DFT results

[r2SCAN] CaPd6As4 (P-6m2), neutral As vacancy (6-fold site), 33-atom cell, from the pure elements: formation energy = 1.3 eV
[LDA] Al₄NiRh₂Ir (R3̄m, #166), neutral V_Ir, 32-atom cell, from the pure elements (remark: doubtful: it includes the strain energy of another functional's geometry): formation energy = 2.0 eV
[r2SCAN] HfZrTi3N5 (R3m), neutral H interstitial, 40-atom cell, from the pure elements: formation energy = 1.7 eV
[PET-OMAD-S (machine-learned potential)] Ti5Sn2 (C2/m), neutral Ti vacancy (site 3 of 3), 28-atom cell, Sn-rich: formation energy = 1.4 eV
[r2SCAN+rVV10] Mo₃TiSe₄Te₄ (P3m1, #156), neutral Te_Se (site 4 of 4), 36-atom cell, from the pure elements: formation energy = 0.8 eV
[r2SCAN] Pb7S6Se (R-3), neutral Pb vacancy (next to 6 S), 28-atom cell, from the pure elements (remark: doubtful): formation energy = 2.2 eV
[vdW-DF-C09] Al₄GaInAs₆ (Cm, #8), neutral V_As (site 2 of 6), 36-atom cell, from the pure elements (remark: doubtful: it includes the strain energy of another functional's geometry): formation energy = 3.2 eV
[SevenNet-0 (machine-learned potential)] Zn₂Cd₃Mg₃O₈ (C2/m, #12), neutral V_O (site 3 of 4), 32-atom cell, from the pure elements: formation energy = 3.8 eV